First-principles data

RbSr2CoO4 in Cmcm, no. 63
functional: r2SCAN+U
c-axis electron effective mass: 22 mₑ
a-axis electron effective mass: 31 mₑ

HgTl in Pm-3m
functional: r²SCAN
optical reflectivity R at 450 nm: 43 %
optical reflectivity R at 550 nm: 55 %
optical reflectivity R at 633 nm: 79 %
optical reflectivity R at 650 nm: 81 %

Ag2ZnP2S6 in C2/c, no. 15
functional: r2SCAN+rVV10
in-plane me*: 0.23 mₑ
electron DOS effective mass: 0.44 mₑ
CB effective density of states at 300 K: 7.3e+18 per cm³
ΔE to next CB: 0.00 eV
effective hole mass: 1.7 mₑ
in-plane mh*: 1.5 mₑ

CoTaTe2 in P2_1/c, no. 14
functional: r2SCAN+rVV10
second-order elastic constant C11: 50.9 GPa
second-order elastic constant C12: 13.2 GPa
second-order elastic constant C13: 32.2 GPa
second-order elastic constant C22: 124 GPa
second-order elastic constant C23: 22.4 GPa
second-order elastic constant C33: 121 GPa

LaPdAl in Pnma, no. 62
functional: r²SCAN
L*: 78
CIE 1976 a* coordinate: -1
color parameter b*: 2
C*ab: 2

ScCo4Sn4Ge2 in I-42m, no. 121, Mössbauer signal from 119Sn nuclei
functional: r²SCAN
Sn Mössbauer isomer shift with respect to CaSnO3 or SnO2: 1.90 mm/s
quadrupolar splitting for Sn: 2.00 mm/s
Vzz at the Sn nucleus: -23.9 ×10²¹ V/m²
electric field gradient asymmetry η at the tin nucleus: 0.26

KSrPuCl6 in P-31c, no. 163
functional: r2SCAN+U
calculated band gap: 2.04 eV

Ca2ScPt7Ge3 in I-4m2, no. 119
functional: r²SCAN
absolute value of the nuclear quadrupole coupling constant of scandium: 1.58 MHz
highest Sc NQR frequency: 0.338 MHz

C16H18CuN4O12 in P-1
functional: r2SCAN+rVV10
Vzz at the Cu nucleus: -16.8 ×10²¹ V/m²
electric field gradient asymmetry η at the copper nucleus: 0.26
absolute value of the nuclear quadrupole coupling constant of copper: 89.5 MHz
highest Cu NQR frequency: 45.2 MHz

La2Cu2GeSi in P-6m2
functional: r²SCAN
ΔEf: -0.70 eV per atom

La2Pt3CuSb4 in P-4m2
functional: r²SCAN
closest Pt–Sb contact distance: 2.62 angstrom
closest Cu–Sb contact distance: 2.68 angstrom
closest La–Pt contact distance: 3.41 angstrom

TlMnSbI6 in P312
functional: r2SCAN+U+rVV10
electron mass m* in the basal (ab) plane: 0.84 mₑ
c-axis electron effective mass: 0.56 mₑ

Ti6FeAs2 in P-62m, no. 189
functional: r²SCAN
second-order elastic constant C11: 257 GPa
second-order elastic constant C12: 108 GPa
second-order elastic constant C13: 95.2 GPa
second-order elastic constant C33: 183 GPa
second-order elastic constant C44: 98.7 GPa

La10Sn4N3 in I4/mmm, no. 139
functional: r²SCAN
g(EF): 0.66 per eV per atom

Cu2Si in C2/m, no. 12
functional: r²SCAN
real part of the relative permittivity at 633 nm: -6.0
imaginary dielectric function ε2(633 nm): 24

TlBa2Ca3Cu4O11 in Pmm2
functional: r²SCAN
thallium 6s density of states at the Fermi energy per eV per thallium atom: 0.004
thallium 6p density of states at the Fermi energy per eV per thallium atom: 0.006
barium 5d density of states at the Fermi energy per eV per barium atom: 0.006
calcium 3d density of states at the Fermi energy per eV per calcium atom: 0.004
copper 3d density of states at the Fermi energy per eV per copper atom: 0.29
oxygen 2p density of states at the Fermi energy per eV per oxygen atom: 0.15

La4AgGeN in Cmcm, no. 63
functional: r²SCAN
αs (opaque sample): 50 %
luminous transmittance T_lum for a 10 nm thin film: 33 %
bandwidth of hyperbolic dispersion: 0.00 eV
avg. Im ε_inter for λ from 800 to 2500 nm: 29

ordered Mg0.5Zn0.5Ga3 in P4/mmm, no. 123
functional: r²SCAN
C_abs/V of a small sphere in water (400–700 nm): 6.6 μm²/μm³
C_abs/V of a small sphere in water (700–1350 nm): 2.4 μm²/μm³

Hf4InC2As in P-6m2, no. 187
functional: r²SCAN
ΔEf: -0.95 eV per atom

RbMgCd3Sb3 in Pmm2
functional: r2SCAN+rVV10
V/N: 30.8 Å3/atom

Mg2Zn in I4/mcm, no. 140
functional: r²SCAN
bulk elastic modulus: 51 GPa

Pt2Cu5 in C2/m, no. 12
functional: r²SCAN
g(EF): 0.31 per eV per atom

SrLaAgAu in Amm2, no. 38
functional: r²SCAN
bulk elastic modulus: 48 GPa

KMoSbO5 in P2_1/c, no. 14
functional: r²SCAN
energy above the convex hull: 0.0 meV atom⁻¹
cohesive energy (E_coh): 4.90 eV per atom
density ρ: 3.94 g/cm3
energy of formation including the spin-orbit interaction: -1.987 eV per atom

Ti3Tc2Ag in P4/mmm
functional: r²SCAN
titanium 3d density of states at the Fermi energy per eV per titanium atom: 0.86
technetium 4d density of states at the Fermi energy per eV per technetium atom: 0.28
silver 4d density of states at the Fermi energy per eV per silver atom: 0.13

CdB2O2(OH)4 in C2/c, no. 15
functional: r2SCAN shifted to the HSE06 gap
photon energy hν at the 1 per micron onset of direct absorption: 6.74 eV
calculated excess of the optical onset over the energy gap: 0.72 eV
photon energy hν at the 10 per micron onset of direct absorption: 7.14 eV
direct-transition absorption coefficient α(589 nm): 0.00 per μm
limiting efficiency of a 0.5-micrometre-thick solar cell based on the direct absorption spectrum: 0.0 %

BiScNpO6 in P-31c, no. 163
functional: r²SCAN
m(Np): 1.02 μB
m(O): -0.04 μB

MnZn5 in P4/mmm, no. 123
functional: r²SCAN
closest Mn–Zn contact distance: 2.68 angstrom
Zn–Zn nearest-neighbor distance: 2.69 angstrom

TbCoSi3 in I4mm, no. 107
functional: r²SCAN
average QTAIM atomic volume of Tb: 15.7 Å3
average QTAIM atomic volume of Co: 15.0 Å3
average QTAIM atomic volume of Si: 15.6 Å3

LiVCl2F4 in I4/mmm, no. 139
functional: r2SCAN+rVV10
electron DOS effective mass: 11 mₑ
CB effective density of states at 300 K: 9e+20 per cm³
ΔE to next CB: 0.00 eV
effective hole mass: 1.9 mₑ
mdh*: 4.3 mₑ
NV (300 K): 2.2e+20 per cm³

Tl2PtAs2S6 in P-3, no. 147
functional: r2SCAN+rVV10
electron mass m* in the basal (ab) plane: 0.72 mₑ
c-axis electron effective mass: 1.1 mₑ

Ca2TiPt3Si4 in P-4m2
functional: r²SCAN
optical reflectivity R at 450 nm: 50 %
optical reflectivity R at 550 nm: 63 %
optical reflectivity R at 633 nm: 60 %
optical reflectivity R at 650 nm: 59 %